The neutral calcium vacancy in SrCa2LaNi (space group P4/mmm) (supercell size: 30 atoms, reference: pure elements) was studied in PET-OMat-S (machine-learned potential), where its formation enthalpy equals 0.90 eV.

Within PET-OMat-S (machine-learned potential), a neutral Co-on-Cu antisite (site 4 of 5) in Co2NiCu5 (space group Pmm2) (32-atom cell, from the pure elements) is found to have a formation enthalpy of 0.41 eV.

Within HSE06 hybrid DFT, a neutral Al vacancy (site 2 of 3) in CaCu6Al6 (space group C2/m) (26-atom cell, from the pure elements) (remark: doubtful: it includes the strain energy of another functional's geometry) is found to have a formation enthalpy of 1.86 eV.

Within GGA-PBEsol, a neutral tellurium interstitial in SrPbTeO6 (space group P312) (supercell size: 27 atoms, reference: pure elements) is found to have a formation enthalpy of 1.92 eV.